{"compound": "tetragonal Ba₂SnO₄ (001)/cubic SrZrO₃ (100) interface", "method": "r2SCAN+rVV10", "interfacial work of separation [J m-2]": 2.57, "minimum interfacial distance [angstrom]": 2.12, "dipole-induced potential shift at the interface [eV]": -1.14}
{"compound": "tetragonal Ca₂ZnN₂ (001)/tetragonal SrZnF₄ (001) interface", "method": "r2SCAN+rVV10", "interfacial work of separation [J m-2]": 0.821, "minimum interfacial distance [angstrom]": 2.32, "dipole-induced potential shift at the interface [eV]": -1.27}
{"compound": "tetragonal Sn (100)/orthorhombic PdSi (101) interface, lattice match 4", "method": "r2SCAN+rVV10", "interfacial work of separation [J m-2]": 1.54, "minimum interfacial distance [angstrom]": 2.73, "work function difference (Sn minus PdSi) [eV]": -0.777}
{"compound": "Al3Sc(111) on Sn-ended Zr2SnC(0001) (211 MAX structure)", "method": "r2SCAN+rVV10", "interfacial work of separation [J m-2]": 2.10, "work of adhesion Wad (at most 2γ_metal) [J m-2]": 2.10, "angle of contact [°]": 66.5, "equilibrium interfacial distance d0 [angstrom]": 2.50}
{"compound": "Au (111) coating on rock salt-structured TiC (001)", "method": "r2SCAN+rVV10", "interfacial work of separation [J m-2]": 1.83, "work of adhesion Wad (at most 2γ_metal) [J m-2]": 1.83, "angle of contact [°]": 60.3, "equilibrium interfacial distance d0 [angstrom]": 2.28}
{"compound": "cubic Ag (100)/hexagonal YSF (101̄0) interface", "method": "r2SCAN+rVV10", "remark": "this method failed a lab check: work of separation", "interfacial work of separation [J m-2]": 0.481}
{"compound": "cubic BN (110)/cubic Ge (111) interface, lattice match 3", "method": "r2SCAN+rVV10", "interfacial work of separation [J m-2]": 0.843, "minimum interfacial distance [angstrom]": 2.18, "dipole-induced potential shift at the interface [eV]": 0.406}
{"compound": "I4/mmm Ba2ZnN2(110) on Pn-3m Cu2O(110)", "method": "r2SCAN+rVV10", "interfacial work of separation [J m-2]": 1.87, "minimum interfacial distance [angstrom]": 1.86, "dipole-induced potential shift at the interface [eV]": -1.53}
{"compound": "cubic Ge (110)/cubic ThO₂ (110) interface, lattice match 2", "method": "r2SCAN+rVV10", "interfacial work of separation [J m-2]": 1.22, "minimum interfacial distance [angstrom]": 1.95, "dipole-induced potential shift at the interface [eV]": 3.18}
{"compound": "tetragonal Nb₅Te₄ (100)/rhombohedral MgB₉N (101̄1) interface", "method": "r2SCAN+rVV10", "remark": "this method failed a lab check: work of separation", "interfacial work of separation [J m-2]": 1.90}
{"compound": "hexagonal MoS₂ (0001)/rhombohedral Ba₂PCl (0001) interface", "method": "r2SCAN+rVV10", "interfacial work of separation [J m-2]": 0.191, "minimum interfacial distance [angstrom]": 3.13, "dipole-induced potential shift at the interface [eV]": 0.587}
{"compound": "R-3m GeSb2Te4(0001) on F-43m CdSe(111)A", "method": "r2SCAN+rVV10", "interfacial work of separation [J m-2]": 0.362, "minimum interfacial distance [angstrom]": 3.18, "dipole-induced potential shift at the interface [eV]": -0.370}
{"compound": "tetragonal BaSrTi₂O₆ (100) [perovskite (110)]/trigonal Si₃N₄ (101̄0) interface", "method": "r2SCAN+rVV10", "interfacial work of separation [J m-2]": 2.81, "minimum interfacial distance [angstrom]": 1.62, "dipole-induced potential shift at the interface [eV]": -3.13}
{"compound": "cubic Li (100)/tetragonal Zr₅Te₄ (110) interface", "method": "r2SCAN+rVV10", "interfacial work of separation [J m-2]": 0.923, "minimum interfacial distance [angstrom]": 2.63, "work function difference (Li minus Zr₅Te₄) [eV]": -0.504}
{"compound": "P2/c InNbO4(010) on F-43m BeSe(110)", "method": "r2SCAN+rVV10", "interfacial work of separation [J m-2]": 1.21, "minimum interfacial distance [angstrom]": 1.55, "dipole-induced potential shift at the interface [eV]": -1.27}
{"compound": "orthorhombic NiSi (001)/rhombohedral CdCl₂ (0001) interface", "method": "r2SCAN+rVV10", "remark": "this method failed a lab check: work of separation", "interfacial work of separation [J m-2]": 0.350}